Computed values

With r2SCAN, we obtain for magnesium-doped wurtzite ZnO (50% of cation sites) with dopants filling consecutive basal planes in turn (Zn₂₄Mg₂₄O₄₈ supercell, cell shape and volume relaxed to zero stress) (remark: the same calculation in HSE06 missed its lab check) a calculated bandgap (counting any defect levels) of 2.14 eV.
Calculations on polar orthorhombic HfO₂ (space group 29) with a cation-site Si fraction of 6.25% (in-plane lattice fixed to the polar phase's (111) plane at 0% biaxial strain, most stable orientation of this phase, one Hf₃₀Si₂O₆₄ special quasirandom structure) with LDA (remark: not checked against measurements) yield a calculated bandgap (counting any defect levels) of 4.31 eV.
Calculations on (Y, Nb) co-doped SrTiO₃ perovskite (1 Y and 1 Nb on Ti sites per 8 f.u.) (lowest-energy configuration found, zero stress, space group P1) with HSE06 on r²SCAN+rVV10 geometries (remark: not checked against measurements) yield a calculated bandgap of 3.66 eV.
Calculations on wurtzite AlN with La on 16.7% of the cation sites ((0001) film at +3% biaxial strain, one quasi-random Al40La8N48 cell) with LDA (remark: the same calculation in HSE06 missed its lab check) yield a calculated bandgap (counting any defect levels) of 2.30 eV.
With LDA, we obtain for monoclinic P21/c HfO₂ co-doped with Sc (12.5%) and Nb (12.5%) on the cation sublattice (fully relaxed Hf₂₄Sc₄Nb₄O₆₄ supercell, one special quasi-random structure) (remark: not checked against measurements) a calculated bandgap (counting any defect levels) of 2.83 eV.
Calculations on P42/nmc tetragonal ZrO₂, Ca on 6.25% of cation sites, compensating O vacancies on 3.12% of O sites (in-plane lattice fixed to the polar phase's (001) plane at -2% biaxial strain, most stable orientation of this phase, one Zr₃₀Ca₂O₆₂ special quasirandom structure) with HSE06 on r²SCAN+rVV10 geometries (remark: not checked against measurements) yield a calculated bandgap (counting any defect levels) of 5.60 eV.
Calculations on the 180° domain wall on the (21-30) plane in wurtzite AlP (at -3% biaxial strain transverse to the polar axis, IDB* domain wall, kink-to-kink distance 2½ cells, step carried by the kinks already present) with r²SCAN+rVV10 (remark: not checked against measurements; small changes of the gap are unreliable) yield a calculated bandgap (of a single domain, on the supercell's k-mesh) of 2.13 eV, a calculated bandgap (with the walls, on the supercell's k-mesh) of 2.18 eV, a VBM shift relative to a single domain of -0.03 eV and a conduction-band edge shift relative to a single domain of 0.01 eV.
Calculations on a periodic (001) heterostructure of alternating SrTiO₃ and BaTiO₃ perovskite layers (3 and 1 cation planes in turn, stress-free, space group Cm) with HSE06 on r²SCAN+rVV10 geometries (remark: not checked against measurements; its symmetry isn't settled) yield a calculated bandgap of 3.48 eV.
With HSE06 on r²SCAN+rVV10 geometries, we obtain for antipolar orthorhombic (Pbca) ZrO2 with Ti on 25% of the cation sites (stress-free, one quasi-random Zr24Ti8O64 cell) (remark: not checked against measurements) a calculated bandgap (counting any defect levels) of 4.22 eV.
With r²SCAN+rVV10, we obtain for wurtzite Al0.75Sc0.25N with Y on 2.08% of the cation sites (stress-free, one quasi-random Al35Sc12YN48 cell) (remark: the same calculation in HSE06 missed its lab check) a calculated bandgap (counting any defect levels) of 3.91 eV.
With r²SCAN+rVV10, we obtain for an (100)-oriented 180° domain boundary in polar orthorhombic HfO₂, space group Pca2_1 (under -1% biaxial strain in the plane perpendicular to the polar axis, tetragonal pattern retained, polar layers displaced by ½ unit cell) (remark: not checked against measurements) a calculated bandgap (of a single domain, on the supercell's k-mesh) of 4.99 eV, a calculated bandgap (with the walls, on the supercell's k-mesh) of 4.90 eV, a VBM shift relative to a single domain of 0.05 eV and a conduction-band edge shift relative to a single domain of -0.04 eV.
With HSE06 on r²SCAN+rVV10 geometries, we obtain for the 180° domain wall on the (11-20) plane in wurtzite GaN (armchair-type inversion domain boundary, (0001) biaxial strain +5%) (remark: not checked against measurements; small changes of the gap are unreliable) a calculated bandgap (of a single domain, on the supercell's k-mesh) of 2.51 eV, a calculated bandgap (with the walls, on the supercell's k-mesh) of 2.48 eV, a VBM shift relative to a single domain of 0.03 eV and a conduction-band edge shift relative to a single domain of 0.00 eV.
Calculations on anatase TiO2 with 1 B for Ti and 1 Ta for Ti in 8 formula units (lowest arrangement found, stress-free, space group P1) with DD-PBE0 on r²SCAN+rVV10 geometries (remark: not checked against measurements) yield a calculated bandgap of 3.82 eV.
With HSE06 on r²SCAN+rVV10 geometries, we obtain for polar orthorhombic (Pca21) Hf₀.₅Zr₀.₅O₂ with Er on 6.25% of the cation sites and compensating vacancies on 1.56% of the O sites (zero stress, single Hf₁₅Zr₁₅Er₂O₆₃ SQS, lowest-energy unconstrained switching path found, 32 f.u. reversed) (remark: 4f levels left out) a calculated bandgap (at the transition state) of 5.35 eV.
Calculations on layered hexagonal (held flat) Al0.83Sc0.17N with O on 12.5% of the anion sites and compensating vacancies on 4.17% of the cation sites (stress-free, one quasi-random Al38Sc8N42O6 cell) with r²SCAN+rVV10 (remark: the same calculation in HSE06 missed its lab check) yield a calculated bandgap (counting any defect levels) of 2.93 eV.
Calculations on polar orthorhombic Hf₀.₅Zr₀.₅O₂ (space group 29) with a cation-site Ti fraction of 25% (zero external stress, one special quasi-random Hf₁₂Zr₁₂Ti₈O₆₄ cell, domain-wall-free switching with interchange of the spacer and polar layers) with HSE06 on r²SCAN+rVV10 geometries yield a calculated bandgap (at the transition state) of 4.73 eV.
Calculations on wurtzite MgO with 3 Be for Mg in 16 formula units (unstressed, most stable arrangement identified, Pm space group) with HSE06 on r²SCAN+rVV10 geometries (remark: not checked against measurements; the wurtzite cell's phonons weren't tested) yield a calculated bandgap of 5.14 eV.
Calculations on an AbA BaB AbA-stacked MoS₂/WS₂/MoS₂ heterotrilayer (site order bottom to top, uppercase = anion, coherently strained layers) with optB86b-vdW (remark: not checked against measurements) yield a calculated bandgap of 1.10 eV.
With r2SCAN, we obtain for silicon-doped ZrO₂, monoclinic P21/c polymorph, 6.25% cation-site doping (in-plane lattice fixed to the polar phase's (001) plane at -2% biaxial strain, most stable orientation of this phase, one Zr₃₀Si₂O₆₄ special quasirandom structure) (remark: not checked against measurements; the monoclinic phase is strongly distorted) a calculated bandgap (counting any defect levels) of 4.50 eV.
Calculations on P21/c ZrO₂ co-doped with 12.5% Y and 6.25% Ce on the cation sublattice, charge-compensated by vacancies on 3.12% of O sites (fully relaxed Zr₂₆Y₄Ce₂O₆₂ supercell, one special quasi-random structure) with HSE06 on r²SCAN+rVV10 geometries (remark: not checked against measurements) yield a calculated bandgap (counting any defect levels) of 3.78 eV.
Calculations on polar orthorhombic (Pca21) ZrO₂ with Sc on 6.25% of the cation sites and compensating vacancies on 1.56% of the O sites (Zr₃₀Sc₂O₆₃ SQS (one configuration), (001) film strained biaxially by -2%, collective polarization reversal, anions crossing the cation planes, Pbcm-mediated) with HSE06 on r²SCAN+rVV10 geometries (remark: the band's highest image may be no saddle) yield a calculated bandgap (at the transition state) of 4.62 eV.
With HSE06 on r²SCAN+rVV10 geometries, we obtain for defect-pyrochlore PbSnO3 (stress-free, space group Ima2) (remark: not checked against measurements; the defect-pyrochlore cell's phonons weren't tested) a calculated bandgap of 3.04 eV.
With HSE06 on r²SCAN+rVV10 geometries, we obtain for Be-Hf codoped zincblende AlN with 16.7% and 16.7% of the cations replaced, respectively (fully relaxed Al₃₂Be₈Hf₈N₄₈ supercell, one special quasi-random structure) (remark: this method missed its lab check) a calculated bandgap (counting any defect levels) of 3.52 eV.
Calculations on monoclinic P21/c ZrO₂ co-doped with Mg (3.12%) and W (3.12%) on the cation sublattice (fully relaxed Zr₃₀MgWO₆₄ supercell, one special quasi-random structure) with HSE06 (remark: not checked against measurements) yield a calculated bandgap (counting any defect levels) of 3.90 eV.